Compound & Space group & Theory & Magnetic moment [Bohr magnetons per atom] \\
\hline
Be$_4$GeS$_6$ & I$\bar{4}$2d & hybrid DFT (HSE06) & 0.00 \\
CaLa2Pt3As3 & R-3c & DFT (r2SCAN) & 0.00 \\
SrY4O6 & Cmcm & DFT (r2SCAN) & 0.00 \\
Cd$_4$ZnTe$_5$ & I$\bar{4}$ & r²SCAN+rVV10 & 0.00 \\